Calculated properties

Task: estimate the HSE03 result for neutral Si on the Rh site (Si_{Rh}) in ScRhCuSi2 in I-4m2 (25-atom simulation cell).
Answer: average DOS within approximately ±0.4 eV of the Fermi level 0.373 states/eV per atom

Q: What does PBEsol give for neutral Sn on the Ta site (Sn_{Ta}) (site 1 of 2) in Ta3Sn in P4/mmm (32-atom simulation cell)?
A: The average DOS within approximately ±0.4 eV of the Fermi level is 0.681 states/eV per atom.

Q: What does r2SCAN+rVV10 give for neutral Nb on the Ta site (Nb_{Ta}) (site 3 of 3) in TiTa3Nb2C3 in P3m1 (36-atom simulation cell)?
A: The average DOS within approximately ±0.4 eV of the Fermi level is 0.458 states/eV per atom.

Task: estimate the HSEsol result for a neutral Ca-site vacancy (V_{Ca}) (next to 3 Ca, 12 Ni and 1 Y) in Ca3YNi8 in Cm (36-atom simulation cell).
Answer: average DOS within approximately ±0.4 eV of the Fermi level 0.453 states/eV per atom

Task: estimate the PBEsol result for a neutral Si-site vacancy (V_{Si}) (site 6 of 6) in SnSi3C2Ge2 in Pm (32-atom simulation cell).
Answer: average DOS within approximately ±0.4 eV of the Fermi level 0.160 states/eV per atom

Q: What does optB88-vdW give for 2H-NbSe2 in P63/mmc?
A: The average DOS within approximately ±0.4 eV of the Fermi level is 0.747 states/eV per atom.

Task: estimate the r2SCAN+rVV10 result for a neutral Cr-site vacancy (V_{Cr}) in Cr2Ir9Ni in P4/mmm (48-atom simulation cell) (remark: doubtful).
Answer: average DOS within approximately ±0.4 eV of the Fermi level 0.858 states/eV per atom, near-E_F spin polarization 18.18 %, net spin magnetic moment per cell 1.533 Bohr magnetons and largest local magnetic moment (spin contribution) 2.357 Bohr magnetons

Q: What does optB88-vdW give for MgY3N in Pm-3m?
A: The average DOS within approximately ±0.4 eV of the Fermi level is 0.888 states/eV per atom.

Task: estimate the PBEsol result for neutral Cu on the Ru site (Cu_{Ru}) (site 2 of 2) in Ru2IrCuAl4 in P4/mmm (32-atom simulation cell).
Answer: average DOS within approximately ±0.4 eV of the Fermi level 0.328 states/eV per atom

Task: estimate the WC result for a neutral Fe-site vacancy (V_{Fe}) in FeAl5 in I4/mcm (24-atom simulation cell).
Answer: average DOS within approximately ±0.4 eV of the Fermi level 0.503 states/eV per atom

Q: What does r2SCAN give for vanadium incorporated on the Ta sublattice in TaReSi in P31m (1-in-9 replacement)?
A: The average DOS within approximately ±0.4 eV of the Fermi level is 0.557 states/eV per atom.

Q: What does HSE06 give for MgLa2CoC in P4/mmm?
A: The average DOS within approximately ±0.4 eV of the Fermi level is 0.510 states/eV per atom.

Q: What does PBEsol give for Sn substituting for Sb in Sr3Pd4Bi2Sb2 in P-3m1 (25% Sn)?
A: The average DOS within approximately ±0.4 eV of the Fermi level is 0.447 states/eV per atom.

Task: estimate the rev-vdW-DF2 result for Si2GeSb3Te9 in Cm.
Answer: average DOS within approximately ±0.4 eV of the Fermi level 0.439 states/eV per atom and mixing energy relative to GeSbTe3 and SiSbTe3 in the R3m structure -3.41 meV atom⁻¹

Q: What does PBEsol give for Mn incorporated on the Hf sublattice (Mn_{Hf}) in Hf3Pd4 in R-3 (1-in-12 replacement) (remark: doubtful)?
A: The average DOS within approximately ±0.4 eV of the Fermi level is 0.639 states/eV per atom, the net spin magnetic moment per cell is 3.71 Bohr magnetons and the largest local magnetic moment (spin contribution) is 3.733 Bohr magnetons.

Q: What does HSE06 give for TaW3Se5Te3 in P3m1?
A: The average DOS within approximately ±0.4 eV of the Fermi level is 0.192 states/eV per atom.